Ti2ZrMoSi4 (Pmm2) | r2SCAN+rVV10 (remark: doubtful: it includes the strain energy of another functional's geometry) | formation energy from the elements: -0.42 eV atom⁻¹
TaMo2C3 (P-6m2) | DFT-PBEsol (remark: doubtful: it includes the strain energy of another functional's geometry) | formation energy from the elements: -0.22 eV atom⁻¹
LaGa5Al2O12 (R3) | MACE-MPA-0 (machine-learned potential) | formation energy from the elements: -2.41 eV atom⁻¹
LiAu2N (P4/mmm) | DFT-PBEsol | formation energy from the elements: 0.24 eV atom⁻¹
Cd6ZnSTe6 (Cm) | DFT-PBEsol | formation energy from the elements: -0.40 eV atom⁻¹
CaMg4La (F-43m) | DFT-PBEsol | formation energy from the elements: -0.11 eV atom⁻¹
ZrSn3O8 (P2) | DFT-PBE | formation energy from the elements: -1.91 eV atom⁻¹
RuCo3 (R-3m) | DFT-PBEsol | formation energy from the elements: 0.15 eV atom⁻¹
LuPb2TaO6 (P4/mmm) | AM05 (remark: doubtful: it includes the strain energy of another functional's geometry) | formation energy from the elements: -2.37 eV atom⁻¹
Rb3ZnCl5 (I4/mcm) | PET-OMat-S (machine-learned potential) | formation energy from the elements: -1.89 eV atom⁻¹
lithium formate monohydrate (LiCH3O3) | r2SCAN+D3(BJ) (remark: doubtful: it includes the strain energy of another functional's geometry) | formation energy from the elements: -1.31 eV atom⁻¹
TaSiC2 (P3m1) | DFT-PBE | formation energy from the elements: -0.05 eV atom⁻¹
ordered Sn0.5Ge0.5O, free-standing 2D crystal | DFT (LDA) (remark: doubtful: it includes the strain energy of another functional's geometry) | formation energy from the elements: -1.31 eV atom⁻¹
HfZrSSe3 (P3m1) | DFT (r2SCAN) (remark: doubtful: it includes the strain energy of another functional's geometry) | formation energy from the elements: -1.61 eV atom⁻¹
InCuNiSn (F-43m) | DFT-PBEsol | formation energy from the elements: 0.32 eV atom⁻¹
LuYZrTa (Pmm2) | optB88-vdW | formation energy from the elements: 0.20 eV atom⁻¹
CoNiCu2 (P3m1) | PET-OMat-S (machine-learned potential) | formation energy from the elements: 0.03 eV atom⁻¹
Sb2GaP2As (Cm) | r2SCAN+D3(BJ) (remark: doubtful: it includes the strain energy of another functional's geometry) | formation energy from the elements: 0.07 eV atom⁻¹
RbSnF3 (Pm-3m) | DFT-PBEsol | formation energy from the elements: -2.41 eV atom⁻¹
vacancy-ordered double perovskite cesium tin(IV) chloride | DFT (LDA) | formation energy from the elements: -1.85 eV atom⁻¹
Ba2ZrSnO6 (Fm-3m) | SevenNet-l3i5+D3(BJ) (machine-learned potential) | formation energy from the elements: -2.85 eV atom⁻¹
MgSnO2 (P21/m) | vdW-DF-cx | formation energy from the elements: -1.92 eV atom⁻¹
Pb2TiSnO6 (I4mm) | DFT-PBEsol | formation energy from the elements: -1.94 eV atom⁻¹
ordered PbGe2.5Si2.5 (P3m1) | DFT (r2SCAN) (remark: doubtful: it includes the strain energy of another functional's geometry) | formation energy from the elements: 0.23 eV atom⁻¹